DFT results

With DFT-HSE06, we obtain for Bi2 Hg1 O4 (C2/m) a volume of 19.6 Å³/atom.
With HISS, we obtain for Fe1 V6 W1 (Amm2) ((001) plane strained biaxially by +0.5%) a volume of 13.0 Å³/atom.
With DFT-PBEsol, we obtain for Bi1 Sc1 Se5 Sn2 (Cmc21) a density of 5.985 g/cm³, a mean distance to the nearest neighbour of 2.755 Å, a lattice constant a of 3.950 Å, a lattice constant b of 17.17 Å, a lattice constant c of 14.50 Å and a mean distance from the Sc site to its 6 nearest neighbours of 2.721 Å.
With DFT-HSE06, we obtain for Ru2FeNiAl4 (P4mm) (remark: doubtful: the k-mesh, or the interpolation on it, may be too coarse) a density of states within about 0.2 eV of the Fermi level of 0.211 states/eV per atom and a spin polarisation near the Fermi level of 6.26 %.